Calculated properties

compound & symmetry & method & result & experimental value \\
\hline
dititanium oxide & #58 & DFT (r2SCAN) & density 5.14 g/cm³; energy above competing phases 12 meV/atom; cohesive energy 6.04 eV/atom; states at Fermi level 0.29 per eV per atom & Ti2O (hexagonal, P-3m1): density = 5 g/cm³ (X-ray density) \\
PdSb$_3$As$_3$P & #221 & DFT (LDA) & density 7.27 g/cm³; states at Fermi level 0.42 per eV per atom & - \\
Au$_2$GaAl$_3$ & #224 & DFT (r2SCAN) & density 8.28 g/cm³; energy above competing phases 2 meV/atom; cohesive energy 3.83 eV/atom; states at Fermi level 0.29 per eV per atom & - \\
YN$_6$ & #176 & DFT (r2SCAN) & density 2.48 g/cm³; energy above competing phases 370 meV/atom; cohesive energy 4.89 eV/atom; states at Fermi level 0.37 per eV per atom & - \\
Na$_3$In$_5$Si$_8$O$_{24}$ & #5 & r2SCAN+rVV10 & density 4.40 g/cm³; energy above competing phases 41 meV/atom; cohesive energy 5.68 eV/atom & - \\
ZrOS & R-3m & DFT (r2SCAN) & density 4.43 g/cm³; energy above competing phases 69 meV/atom & ZrOS (cubic, P213): density = 4.87 g/cm³ \\
Ni$_2$BeGe$_2$ & #164 & DFT (r2SCAN) & density 7.26 g/cm³; cohesive energy 4.38 eV/atom; states at Fermi level 0.223 per eV per atom & - \\
Zr$_{14}$CoNi$_2$Cu$_{17}$ & #1 & DFT (r2SCAN) & density 7.76 g/cm³; energy above competing phases 9 meV/atom; cohesive energy 4.92 eV/atom; states at Fermi level 0.72 per eV per atom & - \\